When a surface Pd atom (bonded to 9 Pd, and to Hf of the adsorbate; level with the adsorbate-free surface's top heavy atom; one of 3 alike) beside intact adsorbed HfCl4 on uncovered (111) face of palladium (adsorbate coverage of 0.95 per nm²) is calculated with PBEsol ΔSCF on r2SCAN+rVV10 geometries (remark: its lab check passed, but had no case like this), the core-level Pd 3d5/2 binding energy (from the Fermi level, calibrated to one measured line) is 335.20 eV and the core-level Pd 3d5/2 binding-energy shift (relative to the substrate's own line) is 0.12 eV.